Calculated properties

monoclinic LaIn2BiTe4 (#10), +2.4% biaxial strain in the (001) plane; DFT-PBEsol; lowest zone-center optical phonon frequency (negative if imaginary) 22.34 cm^-1
trigonal GaAl3AsBi3 (#156); DFT (LDA); lowest zone-center optical phonon frequency (negative if imaginary) 30.49 cm^-1
LaYO3 (P-6m2); DFT-PBEsol; lowest zone-center optical phonon frequency (negative if imaginary) 97.26 cm^-1; isotropic average of the lattice thermal conductivity tensor at room temperature 11.38 W/m-K; 300 K lattice thermal conductivity (LTC) transverse to the c axis 9.326 W/m-K; κL along the c axis at room temperature 15.50 W/m-K; average κL at room temperature (isotopically pure) 11.39 W/m-K
MgCd3Hg2Te6 (P3m1), +2.4% uniaxial strain along [1-100]; MACE-MPA-0 (machine-learned potential); lowest zone-center optical phonon frequency (negative if imaginary) 16.63 cm^-1
monoclinic IrAgCu3 (#8), +2.4% biaxial strain in the (001) plane; DFT (r2SCAN); lowest zone-center optical phonon frequency (negative if imaginary) 51.82 cm^-1
orthorhombic Zn3RhGa2 (#71); hybrid DFT (HSE06); lowest zone-center optical phonon frequency (negative if imaginary) 47.45 cm^-1
orthorhombic Ti5Co (#65); DFT-PBEsol; lowest zone-center optical phonon frequency (negative if imaginary) 89.54 cm^-1
ilmenite NiTiO3 (R-3), +3% uniaxial strain along [1-100]; DFT-PBEsol (remark: not the ground state); lowest zone-center optical phonon frequency (negative if imaginary) 190.1 cm^-1
trigonal TiMo2Si2C5 (#156); DFT-PBEsol; lowest zone-center optical phonon frequency (negative if imaginary) 59.55 cm^-1
tetragonal PbTiO3 (P4mm), +2% biaxial strain in the (110) plane; DFT (r2SCAN); lowest zone-center optical phonon frequency (negative if imaginary) 91.91 cm^-1; 300 K lattice thermal conductivity (LTC) transverse to the c axis 5.512 W/m-K [measured: unstrained PbTiO3 (P4mm): thermal conductivity 2 W/(m K) (single crystal)]
cubic CoSnSb (#216); PET-OMat-S (machine-learned potential); lowest zone-center optical phonon frequency (negative if imaginary) 144.2 cm^-1
orthorhombic Ta5Pt (#65); EAM (force field); lowest zone-center optical phonon frequency (negative if imaginary) 56.70 cm^-1
cubic WRu2Zn (#225); PET-OMat-S (machine-learned potential); lowest zone-center optical phonon frequency (negative if imaginary) 127.2 cm^-1
monoclinic ordered HgPbAs0.5PSb0.5 (#5); DFT-PBEsol; lowest zone-center optical phonon frequency (negative if imaginary) 25.64 cm^-1
orthorhombic Hf2AlSiGe (#44); PET-OMat-S (machine-learned potential); lowest zone-center optical phonon frequency (negative if imaginary) 69.12 cm^-1
PbCdBr2I2 (C2/m), +3.38% shear strain between [010] and [001]; PET-OMat-S+D3(BJ) (machine-learned potential); lowest zone-center optical phonon frequency (negative if imaginary) 29.34 cm^-1
Pb2SnZnSe4 (Pm); DFT (r2SCAN); lowest zone-center optical phonon frequency (negative if imaginary) 16.48 cm^-1; mean high-frequency relative permittivity 8.314; mean long-wavelength refractive index 2.883
monoclinic ordered Ti2Mo0.5W0.5Al3 (#12); DFT (r2SCAN); lowest zone-center optical phonon frequency (negative if imaginary) 123.0 cm^-1
monoclinic NiPtPd8Bi2 (#12), at 4.5 GPa; DFT-PBEsol; lowest zone-center optical phonon frequency (negative if imaginary) 75.81 cm^-1
cubic TiFeNiAl (#216); DFT (r2SCAN); lowest zone-center optical phonon frequency (negative if imaginary) 223.3 cm^-1
tetragonal HfCuSn (#129); SevenNet-l3i5 (machine-learned potential) (remark: doubtful: it relaxed to a cell whose proportions differ from the given one's by over 8%); lowest zone-center optical phonon frequency (negative if imaginary) 44.15 cm^-1
monoclinic MgSnO3 (#11), -2.4% uniaxial strain along [010]; PET-OMat-S (machine-learned potential); lowest zone-center optical phonon frequency (negative if imaginary) 87.33 cm^-1
cubic TiNi2 (#227); PET-OMat-S (machine-learned potential); lowest zone-center optical phonon frequency (negative if imaginary) 37.68 cm^-1
Ru2CuAl3 (Cmmm); DFT-PBEsol; lowest zone-center optical phonon frequency (negative if imaginary) 132.7 cm^-1
trigonal TiNbSe4 (#164); rev-vdW-DF2; lowest zone-center optical phonon frequency (negative if imaginary) 27.22 cm^-1
orthorhombic In3RhGa2 (#71); DFT (r2SCAN); lowest zone-center optical phonon frequency (negative if imaginary) 26.11 cm^-1
rhombohedral ordered Cd0.2Hg0.4Zn0.4S (#160); DFT-PBEsol; lowest zone-center optical phonon frequency (negative if imaginary) 21.64 cm^-1
orthorhombic GeS2 (#58); DFT (r2SCAN); lowest zone-center optical phonon frequency (negative if imaginary) -158.1 cm^-1
YLuO3 (Pnma); r2SCAN+D3(BJ); lowest zone-center optical phonon frequency (negative if imaginary) -60.16 cm^-1; mean high-frequency relative permittivity 4.143; mean long-wavelength refractive index 2.035
tetragonal Ga3BAs4 (#115); DFT-PBEsol; lowest zone-center optical phonon frequency (negative if imaginary) 63.05 cm^-1
trigonal TaSi3C4 (#156); DFT-PBEsol; lowest zone-center optical phonon frequency (negative if imaginary) 83.02 cm^-1
NiTiAl2 (P3m1); hybrid DFT (HSE06); lowest zone-center optical phonon frequency (negative if imaginary) 71.18 cm^-1